Simulation summary

Within LAK on r²SCAN geometries, an O atom (neighbours Zn at 2.00 Å (which has 4 O), In at 2.09 Å (5 O), In at 2.20 Å (5 O), In at 2.45 Å (6 O); 2.23 Å from the defect) at an O vacancy (charge +2; the missing O was bonded to 2 In, 1 Ga and 1 Zn; nearest metals Zn at 2.0 Å, In at 2.3 Å, In at 2.4 Å, Ga at 2.5 Å and Ga at 2.7 Å) in amorphous In-Ga-Zn oxide (In:Ga:Zn = 4:2:3) (remark: such values missed their lab check; a learned potential made the glass) is found to have a C_Q(¹⁷O) of 2.83 MHz and an EFG tensor asymmetry of 0.49.